r²SCAN gives the (011) face of Fe₂Pd₇ (Fmmm, no. 69) a surface energy γ of 1.79 J m-2. r²SCAN+D4 predicts that the (010) face of LaTe₃ (Cmcm, no. 63) has a surface energy γ of 0.15 J m-2. r²SCAN+rVV10 predicts that the (111) face of Rh₂Pd₆ZnIn₇ (Fd-3m, no. 227) has a surface energy γ of 1.37 J m-2. r²SCAN+rVV10 gives the (110) face of RaTaO₃ (Pm-3m, no. 221) a surface energy γ of 1.53 J m-2.